| Crystal | Symmetry | Case | Theory | Remark | Result |
|---|---|---|---|---|---|
| SrMoS3 | No. 221 | - | PBEsol | - | formation enthalpy -1.05 eV/atom |
| C4H5N3O2 | No. 1 | under 8 GPa | HSE06+D3 | doubtful | average electron effective mass 1.96 m0 |
| KNp2Te6 | Immm | - | MACE-MPA-0 (machine-learned potential) | - | volume per atom 34.5 Å³ per atom |
| MoRu6 | No. 12 | (001)-plane biaxial strain: -0.8% | PBEsol | - | volume per atom 13.5 Å³ per atom |